{"formula": "SiH3F adsorbed on Mo(110)", "xc": "rev-vdW-DF2", "nearest-neighbour Si_ads–Mo_surf distance [angstrom]": 2.50, "nearest-neighbour H_ads–Mo_surf distance [angstrom]": 1.82, "r(F–Si) within the adsorbate [angstrom]": 1.61, "maximum Si-H bond length within the adsorbate [angstrom]": 1.74}